DFT results

NiTcBr6 (P-31m)
functional: r2SCAN+U+rVV10
electrons per atom (filled shells, Ni 3d): 8.4
band centre from the valence band top (filled shells, Ni 3d): -3.49 eV
electrons per atom (filled shells, Tc 4d): 5.3
band centre from the valence band top (filled shells, Tc 4d): -2.80 eV
electrons per atom (filled shells, Br 4p): 5.3
band centre from the valence band top (filled shells, Br 4p): -2.01 eV

AgNpO$_5$Se (P-1)
functional: r²SCAN
electron density of states mass: 12 m_e
effective density of conduction states at 300 K: 1e+21 per cm³
distance to the next conduction band of its spin: 0.00 eV
distance to the conduction bottom of the other spin: 0.29 eV
hole density of states mass: 13 m_e
effective density of valence states at 300 K: 1.2e+21 per cm³